First-principles data

- single Mg atom adsorbed at a close-packed step of Ir(100): r²SCAN+rVV10 distance to the nearest Ir atom at the step's foot 2.72 angstrom, Bader atomic charge at the step foot 1.53 e, absolute Hirshfeld spin moment at the foot of the step 0.00 Bohr magnetons